Q: What does PBEsol on HSE06 geometries give for Mg on Hf's site next to S on O's site in monoclinic HfO2 in P21/c (charge -1, spin 1/2, on the O site with 3 Hf at a mean 2.08 Å, about C1 symmetry, nucleus: Hf with 6 O at 2.04 to 2.23 Å and 1 S at 2.75 Å, 2.75 Å from the atom with the most spin) (remark: this charge is never the stable one)?
A: The ∫(ρ↑ − ρ↓) dV over the atom's Voronoi cell is 0.050 electrons.